Task: estimate the r2SCAN meta-GGA result for a Ga atom (bonded to 4 O; 3.32 Å from the defect) at an O vacancy holding two H (charge +2; as one H on metal and a hydroxyl; the missing O was bonded to 3 Ga; nearest metals Ga at 1.8 Å, Ga at 2.3 Å, Ga at 2.7 Å, Ga at 3.0 Å and Ga at 3.0 Å) in amorphous In-Ga-O with In:Ga = 1:2 (remark: such values missed their lab check; a learned potential made the glass).
Answer: NQCC C_Q for Ga-71 -13.3 MHz and quadrupolar asymmetry parameter ηQ 0.66

Task: estimate the HSE06 ΔSCF result for an O atom (bonded to 3 Zn at 1.96 to 2.07 Å and 1 In at 2.15 Å; 2.7 Å from the defect's centre; 2.8 Å into the amorphous InGaZn4O7 from the interface) at an O vacancy (charge 0; 2.2 Å into the amorphous InGaZn4O7 from the interface) in a stack of a-Al2O3 on a-InGaZn4O7 (remark: atoms' shifts narrowly missed their lab check; one small model of the interface).
Answer: O 1s core-level shift relative to the same atom in the defect-free structure -0.07 eV

Task: estimate the r2SCAN meta-GGA result for an interface-adjacent O vacancy for o-Hf0.5Zr0.5O2(100) on a-Al2O3 (distance to interface 2 = 5.1 Å, in a-Al2O3, Al coordination number 3) (remark: one site in one model; a lower structure may be missing; the same calculation in HSE06 missed its lab check).
Answer: ε(+2/0) − E_VBM (orthorhombic Hf0.5Zr0.5O2) 2.45 eV

Task: estimate the LAK on r2SCAN geometries result for an O atom (bonded to 3 Ga at 1.84 to 1.86 Å) in amorphous In-Ga-O with In:Ga = 1:5 (pristine structure from quench run 8) (remark: such values missed their lab check; a learned potential made the glass).
Answer: ¹⁷O NMR quadrupolar coupling parameter C_Q 5.49 MHz

Q: What does r2SCAN ΔSCF on r2SCAN+rVV10 geometries give for a W atom (bonded to 6 Cl, and to O of the surface) of intact adsorbed WCl6 on amorphous HfO2 surface with OH at an areal density of 6.7 nm⁻² (adsorbed at a surface density of 0.84 × 10¹⁴ per cm²) (remark: its lab check passed, but had no case like this; one small patch, and a learned potential made the glass; its calibration, in a metal, may not carry over; at best metastable, as a reacted form is lower; a bond of the surface opens; less sure, as electrons probably drifted into a level that the hole pulls down; less sure for a transition metal in a compound)?
A: The W 4f7/2 binding energy (referenced to the vacuum level of the adsorbate-free surface, calibrated to one measured line) is 40.03 eV.

Task: estimate the result of a mean-field microkinetic model on r2SCAN+rVV10//rev-vdW-DF2 (worse than guessing on published processes) for thermal ALD of ScSi on Sc/Si-terminated ScSi(010) (axes c < a < b) from Sc(N(CH3)2)3, then SiH3N(CH3)2 (doses: 10 Pa for 2 s then 100 Pa for 10 s, with 5 s purges) (remark: this model missed its lab check; the model has no silicide that is richer in Si; growth from the precursor alone may be false; the model has no sink for the precursor's carbon, so any that stays limits growth; saturation is unsure, as dense layers rebuild the surface; no growth of ScSi, with solid C favoured; that may be false, as this functional puts deposition too far uphill).
Answer: net number of Sc atoms deposited per unit area per cycle at 200 °C 0.00 atoms/nm² and net number of Sc atoms deposited per unit area per cycle at 300 °C 0.00 atoms/nm²

Q: What does DD-r2SCAN give for a vacant Si site complexed with a F substitutional on O in tetragonal ZrSiO4 in I41/amd, no. 141 (most stable geometry for each charge state) (remark: not checked against measurements)?
A: The ε(-3/0) − Ev is 3.33 eV, the pressure coefficient of ε(0/-3) − EV is 14 meV/GPa and the pressure dependence of the (0/-3) level depth below EC, d(EC − ET)/dP is 13 meV/GPa.

Task: estimate the r2SCAN on HSE06 geometries result for Mg on Al's site next to Y on Al's site in alpha-Al2O3 in R-3c (charge 0, spin 1/2, about C1 symmetry, nucleus: Al with 6 O at 1.80 to 1.99 Å, 1.97 Å from the atom with the most spin) (remark: the isotropic part lacks core polarization).
Answer: ²⁷Al isotropic hyperfine coupling constant -13.7 MHz and ²⁷Al anisotropic hyperfine constant b (A∥ = a + 2b) -0.50 MHz

Q: What does DD-r2SCAN give for a Ti substitutional on Hf complexed with a Si antisite on the Hf site in tetragonal HfSiO4 in I41/amd, no. 141 (most stable geometry for each charge state) (remark: not checked against measurements)?
A: The relaxation volume ΔV_rel of the -1 charge state, Fermi energy at the valence band edge is -9.7 Å³ and the defect relaxation volume in charge state -1 at EF = E_CBM is -13.6 Å³.

Task: estimate the HSE06 on r2SCAN geometries result for an In atom (neighbours O at 2.04, 2.08, 2.32, 2.38 and 2.52 Å; H at 1.87 Å; nearest metal In at 3.09 Å; 1.87 Å from the defect) at interstitial H (charge -1; as H on metal; nearest metals In at 1.9 Å, In at 1.9 Å, In at 2.3 Å, In at 3.0 Å and Zn at 3.6 Å) in amorphous In-Zn-O with In:Zn = 5:1 (remark: such values missed their lab check, which had only other elements; a learned potential made the glass; usually not the lowest form at this charge).
Answer: quadrupole coupling constant C_Q of ¹¹⁵In 293 MHz and quadrupolar asymmetry parameter ηQ 0.18

Task: estimate the B3LYP-D4/C-PCM result for the first transition state in the aqueous cleavage of the Si-C bond of SiF3-C2H5 (a cluster model of a low-k film, as made or after a plasma) by OH⁻ (3 further explicit waters, etchant at 1 mol/L, associative path; at this point: Si-O forms and H transfer).
Answer: internuclear distance of the scissile Si–C bond to the leaving group 1.828 angstrom, magnitude of the unstable-mode frequency 32 cm^-1, length of the forming Si–O bond 3.021 angstrom and entering group–reaction centre–leaving group angle 80 deg

Task: estimate the HSE06 (relaxed in HSE06) result for interstitial O in a-InGaZnO4 cooled at a rate of 270 K ps⁻¹ (site-averaged value) (remark: a learned potential made the glass; not checked against measurements; it may sooner change its charge at some sites; a lower hop is often missed).
Answer: lowest single-hop barrier (charge -2, the spare oxide ion moves on) 0.79 eV